DFT results

According to DFT-r2SCAN, F on N's site with added H near the interface of Al2O3 on GaN(0001) (0.4 Å deep in GaN, interface 1, Ga-face (0001) GaN/Al₂O₃) (remark: one site in one model; a metastable level in HSE06; the same calculation in HSE06 missed its lab check) has a Fermi level position above the GaN VBM where the stable charge state changes between +3 and +2 of 1.69 eV and a Fermi level position above the GaN VBM where the stable charge state changes between +2 and +1 of 0.34 eV.